Computed values

* TiB₂ (P6/mmm), La in solid solution, element-rich limits at μi = μi(pure element) or where a vacancy formation energy reaches zero, other compounds neglected: PBEsol on r²SCAN geometries (remark: the same calculation in r2SCAN missed its lab check; may not be converged with the cell's size; this route is in doubt) equilibrium Ea for Ti-vacancy-assisted diffusion from the ground-state site, Ti-rich 11.19 eV, activation energy for Ti-vacancy-mediated diffusion at equilibrium under B-rich conditions, referenced to the most stable site 7.80 eV